NbRh4Sc (F-43m) by GGA-PBEsol -> mean density of states in a window of roughly ±0.2 eV centred on E_F 1.241 states/eV per atom, isotropic shear modulus μ (Hill approximation) 98.86 GPa, VRH-averaged elastic modulus E 258.7 GPa, stiffness matrix element C11 321.1 GPa, stiffness matrix element C12 177.4 GPa, stiffness matrix element C44 122.4 GPa
BaSrZn2Si2 (P-3m1) by r2SCAN+SOC -> mean density of states in a window of roughly ±0.2 eV centred on E_F 0.229 states/eV per atom
AlSeZr (P4/nmm) by HISS -> mean density of states in a window of roughly ±0.2 eV centred on E_F 0.272 states/eV per atom
Mo2Si4TaTi (Pmm2), -3% uniaxial strain along [010] by HSE -> mean density of states in a window of roughly ±0.2 eV centred on E_F 0.367 states/eV per atom, energy relative to the unstrained structure 9.501 meV atom⁻¹, uniaxial tensile stress (negative in compression) -5.808 GPa